crystal & space group & case & method & remark & E_form [eV atom⁻¹] \\
\hline
MoPt2S4Te2 & No. 12 & - & r²SCAN & - & -0.36 \\
Ca3Mg2Cu2P4 (calcium magnesium copper phosphide) & No. 164 & - & r²SCAN & - & -1.04 \\
Na2AgBiS4 (sodium silver bismuth sulfide) & No. 85 & ordering with P-4 symmetry, 33% of pairs unlike & AM05 & doubtful: it includes the strain energy of another functional's geometry & -0.43 \\
Mo2V2C3 (molybdenum vanadium carbide) & No. 160 & - & SCAN+rVV10 & doubtful: it includes the strain energy of another functional's geometry & -0.31 \\
BaGa6 & Cmcm & - & DFT-LDA & doubtful: it includes the strain energy of another functional's geometry & -0.32 \\
NaRb2Ag3BiSb & No. 160 & - & GGA-PBEsol & - & -0.18 \\
CaCu3O4 (calcium copper oxide) & No. 223 & - & r²SCAN & - & -1.41 \\
Cr2NiGe (chromium nickel germanide) & No. 123 & - & GGA-PBEsol & - & -0.05 \\
intermetallic Hf2CrPt & No. 123 & - & HSE & - & -0.42 \\
ZrWSe2Te2 & No. 164 & - & OFR2 & doubtful: it includes the strain energy of another functional's geometry & -0.53 \\
intermetallic Li3LuBi2 & No. 164 & - & SevenNet-0 (machine-learned potential) & - & -0.61 \\
Ti3S3Se2Te & P3m1 & - & r²SCAN+rVV10 & doubtful: it includes the strain energy of another functional's geometry & -1.36 \\
Sc2CuC2 & C2/m & - & GGA-PBEsol & - & -0.17 \\
SrCaTi2N4 (strontium calcium titanium nitride) & No. 99 & - & r²SCAN & - & -1.65 \\
intermetallic WAu5 & No. 189 & - & MACE-MPA-0 (machine-learned potential) & - & 0.31 \\
Ge3Si8C & No. 156 & - & MACE-MPA-0 (machine-learned potential) & - & 0.18 \\
Pb2Sn2HgS5 (lead tin mercury sulfide) & No. 8 & - & DFT-LDA & doubtful: it includes the strain energy of another functional's geometry & -0.47 \\
intermetallic Y3Pd3Zn2Cd & No. 38 & - & GGA-PBEsol & - & -0.73 \\
intermetallic Nb2RuCu3 & No. 194 & - & PET-OMat-S (machine-learned potential) & - & 0.03 \\
Zr2WS2Se4 & No. 156 & - & rev-vdW-DF2 & - & -1.05 \\
Ti2SSe3 & No. 11 & - & rVV10 & - & -1.04 \\
Sn3MoSe2Te6 & No. 156 & - & SevenNet-0 (machine-learned potential) & doubtful: it includes the strain energy of another functional's geometry & -0.13 \\
Cs4RbKSb2 (cesium rubidium potassium antimonide) & No. 189 & - & r²SCAN & - & -0.55 \\
SrCuO2 (strontium copper oxide) & No. 65 & - & GGA-PBEsol & - & -1.72 \\
intermetallic ScIr2Ga4 & No. 166 & - & rVV10 & doubtful: it includes the strain energy of another functional's geometry & -0.55 \\
intermetallic Ti2Nb2NiAl7 & No. 44 & - & PET-OMat-S (machine-learned potential) & - & -0.40 \\
In4GaSb5 (indium gallium antimonide) & No. 166 & - & r²SCAN+rVV10+SOC & doubtful: it includes the strain energy of another functional's geometry & -0.04 \\
Mn3Co4 & I4/mmm & - & PET-OMat-S (machine-learned potential) & - & -0.03 \\
ZrIrAs (zirconium iridium arsenide) & No. 129 & - & HSE & - & -0.64 \\
ScSbY2O6 & No. 146 & - & HSE & doubtful: it includes the strain energy of another functional's geometry & -3.03 \\
In4NPBi2 & No. 156 & - & GGA-PBEsol & - & 0.17 \\
YAuO3 & R-3c & - & r²SCAN & - & -1.75 \\